Computed values

Task: estimate the r2SCAN+rVV10 result for NaHCl$_{2}$ (C2/m).
Answer: energy of formation -1.36 eV/atom

Task: estimate the r2SCAN result for MgMn3N (Pm-3m).
Answer: energy of formation -0.28 eV/atom

In the lab, TaOCl3 (phase not stated) shows a formation enthalpy of -213.3 kcal/mol (298 K).
Task: estimate the r2SCAN result for TaOCl$_{3}$ (P4$_{2}$/mnm).
Answer: energy of formation -2.04 eV/atom

Q: What does r2SCAN+rVV10 give for Ca$_{6}$Zn$_{3}$Ga$_{5}$ (Pmm2)?
A: The energy of formation is -0.45 eV/atom.

Q: What does r2SCAN+rVV10 give for NaYI3 (P6322)?
A: The energy of formation is -1.41 eV/atom.

Q: What does r2SCAN give for Ti$_{5}$C$_{3}$N$_{2}$ (R-3m)?
A: The energy of formation is -1.40 eV/atom.

Q: What does r2SCAN give for MgCu$_{2}$Al (Fm-3m)?
A: The energy of formation is -0.19 eV/atom.

Task: estimate the rev-vdW-DF2 result for 1T-Sc$_{2}$CCl$_{2}$.
Answer: energy of formation -1.73 eV/atom

Task: estimate the r2SCAN+rVV10 result for Cs2PtTe2 (Immm).
Answer: energy of formation -0.98 eV/atom

Task: estimate the r2SCAN result for CuGaGe$_{2}$P$_{4}$ (P-42c).
Answer: energy of formation -0.24 eV/atom

Q: What does r2SCAN give for NbRh$_{2}$B$_{2}$ (Cc)?
A: The energy of formation is -0.61 eV/atom.

Q: What does r2SCAN give for Rb$_{3}$Nb$_{2}$V$_{3}$O$_{14}$ (P31m)?
A: The energy of formation is -2.58 eV/atom.

Task: estimate the r2SCAN result for SnP (I4mm).
Answer: energy of formation -0.01 eV/atom

When GeTe (R3m) is measured, the formation enthalpy is -33.5 kJ/mol.
Q: What does r2SCAN+rVV10 give for GeTe (R-3m) (no spin)?
A: The energy of formation is -0.07 eV/atom.

Task: estimate the r2SCAN+rVV10 result for TlIn$_{3}$I$_{2}$Br$_{2}$ (Pmm2).
Answer: energy of formation -0.68 eV/atom

Task: estimate the r2SCAN result for Li$_{2}$CuSiP (Imm2).
Answer: energy of formation -0.32 eV/atom